Within r2SCAN, from the optical spectrum, Sc3NCl3 in R-3 is found to have a free-carrier plasma energy of 1.89 eV.

Within r2SCAN+rVV10, from the optical spectrum, Sc$_2$AsTe in R$\bar{3}$m is found to have a free-carrier plasma energy of 3.81 eV.

Within PBEsol, from the optical spectrum, Sc3TiN4 in Cmmm (wavelength: 633, thickness: 10) is found to have a free-carrier plasma energy of 4.79 eV.

GeVO2 in R-3m was studied in r2SCAN, from the optical spectrum, where its free-carrier plasma energy equals 5.33 eV.

Within r2SCAN, from the optical spectrum, Ca$_2$Ni$_2$Cu in Immm is found to have a free-carrier plasma energy of 3.87 eV.

ZrS in P4/nmm (wavelength: 930, thickness: 10) was studied in r2SCAN, from the optical spectrum, where its free-carrier plasma energy equals 5.85 eV.

Within PBEsol, from the optical spectrum, BaIn2Ge2 in P-3m1 (wavelength: 555, thickness: 200) is found to have a free-carrier plasma energy of 2.00 eV.

Within r2SCAN, from the optical spectrum, Fe3NiN in Pm-3m is found to have a free-carrier plasma energy of 3.68 eV.